Within harmonic transition-state theory on optB88-vdW//rev-vdW-DF2, the reaction (CH3)3CN* → CH3C(CH2)(CH3)N* + H* on Mo(110) (remark: the same calculation in rev-vdW-DF2 missed its lab check on barriers) is found to have a log10 of the forward rate coefficient in s⁻¹ at 200 °C of 4.1, a log10 of the forward rate coefficient in s⁻¹ at 300 °C of 5.6, a log10 of the forward rate coefficient in s⁻¹ at 400 °C of 6.7 and a log10 of the backward rate constant in site⁻¹ s⁻¹ at 300 °C and unit coverages of 3.9.
Ru(C$_2$H$_5$)(CO)$_2$(a) → Ru(C$_2$H$_5$)(CO)(a) + CO(a) on the ruthenium (10$\bar{1}$1) surface was studied in harmonic transition-state theory on rev-vdW-DF2 (remark: this method missed its lab check on barriers), where its log10 of the forward rate coefficient in s⁻¹ at 200 °C equals 11.9, its log10 of the forward rate coefficient in s⁻¹ at 300 °C equals 12.0, its log10 of the forward rate coefficient in s⁻¹ at 400 °C equals 12.2 and its log10 of the backward rate constant in site⁻¹ s⁻¹ at 300 °C and unit coverages equals 9.7.
Within harmonic transition-state theory on RPBE//rev-vdW-DF2, the reaction Rh(acac)3* → Rh(acac)2* + acac* on Rh(111) precovered with 3.8 NH per nm² (1.57 nm² cell, acac: acetylacetonate) (remark: only an estimate, as no saddle converged; may be too fast, as any rise to the separated fragments isn't counted; the reactant is unbound in this method, so this means little) is found to have a log10 of the forward rate coefficient in s⁻¹ at 200 °C of 3.3, a log10 of the forward rate coefficient in s⁻¹ at 300 °C of 5.1 and a log10 of the forward rate coefficient in s⁻¹ at 400 °C of 6.3.